When P substituting for Si (9-fold site) in Os2Si3 [Pbcn] (1 in 24) is calculated with PBEsol, the computed largest eigenvalue gap in the neighborhood of the Fermi level is 0.521 eV and the computed ε(lowest unoccupied) − ε(highest occupied) is 0.000 eV. In experiments on undoped Os2Si3 (Pbcn), the band gap is 2.3 eV (direct, approximate).
When HfVN₂(11-20) surface [P-6m2] (film thickness 5.9 Å) is calculated with PBE, the WF is 3.70 eV.
When ZnCdNi₄O₈ [F-43m] is calculated with LDA, the near-Fermi-level density of states (DOS, window half-width ≈ 0.4 eV) is 0.599 states/eV per atom, the spin polarization near EF is 58.41 % and the maximum atom-resolved spin moment is 0.662 μB.
We ran PBE on InGaTe5 [I-4] (remark: doubtful) and found that its electron band mass is 0.21 m₀.